Simulation summary

At the DFT-PBEsol level, the Si-doped Σ9 (114)[11̄0] symmetric tilt grain boundary in bcc Mo (1.19 solute atoms per nm²) (remark: the same calculation in r2SCAN missed its lab check) shows a segregation energy at the most stable site, relative to the most stable site in bulk Mo (negative = bound) of -1.20 eV.